First-principles data

AlN in the flat-layer P6_3/mmc-type hexagonal structure (planarity imposed), 33.3% of cation sites occupied by In, in-plane cell vectors of the wurtzite phase's (0001) plane scaled by -1% biaxial strain, one special quasi-random Al<sub>32</sub>In<sub>16</sub>N<sub>48</sub> cell by r2SCAN (remark: not checked against measurements) → energy relative to the wurtzite film 583.1 meV per formula unit
layered hexagonal (held flat) GaN, clamped to the wurtzite phase's (0001) plane at +2% biaxial strain by r2SCAN+rVV10 (remark: not checked against measurements) → energy relative to the wurtzite film 486.6 meV per formula unit
Al<sub>0.67</sub>Sc<sub>0.33</sub>N in the flat-layer P6_3/mmc-type hexagonal structure (planarity imposed), 16.7% of cation sites occupied by B, in-plane cell vectors of the wurtzite phase's (0001) plane scaled by +3% biaxial strain, one special quasi-random Al<sub>24</sub>Sc<sub>16</sub>B<sub>8</sub>N<sub>48</sub> cell by HSE06 on r2SCAN+rVV10 geometries (remark: not checked against measurements) → energy relative to the wurtzite film 170.8 meV per formula unit
GaN in the flat-layer P6_3/mmc-type hexagonal structure (planarity imposed), 16.7% of cation sites occupied by Sc, in-plane cell vectors of the wurtzite phase's (0001) plane scaled by -2% biaxial strain, one special quasi-random Ga<sub>40</sub>Sc<sub>8</sub>N<sub>48</sub> cell by PBEsol (remark: not checked against measurements) → energy relative to the wurtzite film 537.2 meV per formula unit
layered h-AlN (constrained to planar sheets), on a wurtzite-phase (0001) template at +2% epitaxial strain by PBEsol (remark: not checked against measurements) → energy relative to the wurtzite film 250.1 meV per formula unit
AlN in the flat-layer P6_3/mmc-type hexagonal structure (planarity imposed), 27.1% of cation sites occupied by Sc, in-plane cell vectors of the wurtzite phase's (0001) plane scaled by 0% biaxial strain, one special quasi-random Al<sub>35</sub>Sc<sub>13</sub>N<sub>48</sub> cell by LDA (remark: not checked against measurements) → energy relative to the wurtzite film 226.5 meV per formula unit
(Mg, Ta) co-doped layered hexagonal AlN with 25% Mg and 12.5% Ta on the cation sites, layers held flat, in-plane cell vectors of the wurtzite phase's (0001) plane scaled by +3% biaxial strain, one special quasi-random Al<sub>30</sub>Mg<sub>12</sub>Ta<sub>6</sub>N<sub>48</sub> cell by r2SCAN (remark: not checked against measurements) → energy relative to the wurtzite film 60.3 meV per formula unit
AlN in the flat-layer P6_3/mmc-type hexagonal structure (planarity imposed), 50% of cation sites occupied by Sc, in-plane cell vectors of the wurtzite phase's (0001) plane scaled by -3% biaxial strain, one special quasi-random Al<sub>24</sub>Sc<sub>24</sub>N<sub>48</sub> cell by r2SCAN+rVV10 (remark: not checked against measurements) → energy relative to the wurtzite film 249.3 meV per formula unit
layered hexagonal (held flat) GaN with Sc on 8.33% of the cation sites, clamped to the wurtzite phase's (0001) plane at 0% biaxial strain, one quasi-random Ga44Sc4N48 cell by PBEsol (remark: not checked against measurements) → energy relative to the wurtzite film 488.6 meV per formula unit
Al<sub>0.67</sub>Sc<sub>0.33</sub>N in the flat-layer P6_3/mmc-type hexagonal structure (planarity imposed), 8.33% of cation sites occupied by La, in-plane cell vectors of the wurtzite phase's (0001) plane scaled by +2% biaxial strain, one special quasi-random Al<sub>28</sub>Sc<sub>16</sub>La<sub>4</sub>N<sub>48</sub> cell by HSE06 on r2SCAN+rVV10 geometries (remark: not checked against measurements) → energy relative to the wurtzite film 191.4 meV per formula unit
GaN in the flat-layer P6_3/mmc-type hexagonal structure (planarity imposed), 8.33% of cation sites occupied by Lu, in-plane cell vectors of the wurtzite phase's (0001) plane scaled by 0% biaxial strain, one special quasi-random Ga<sub>44</sub>Lu<sub>4</sub>N<sub>48</sub> cell by r2SCAN (remark: not checked against measurements) → energy relative to the wurtzite film 507.5 meV per formula unit
GaN in the flat-layer P6_3/mmc-type hexagonal structure (planarity imposed), 8.33% of cation sites occupied by Gd, in-plane cell vectors of the wurtzite phase's (0001) plane scaled by -3% biaxial strain, one special quasi-random Ga<sub>44</sub>Gd<sub>4</sub>N<sub>48</sub> cell by HSE06 on r2SCAN+rVV10 geometries (remark: not checked against measurements) → energy relative to the wurtzite film 564.2 meV per formula unit